At the PBEsol level, Mo substituting for Ag in AgAlTe2 (space group I-42d) (1 in 8) shows a substitution energy of 3.58 eV.

According to MACE-MPA-0 (machine-learned potential), GaAl2B2N5 (space group Imm2) has a lowest optical phonon at the zone centre (negative if imaginary) of 155.6 cm⁻¹.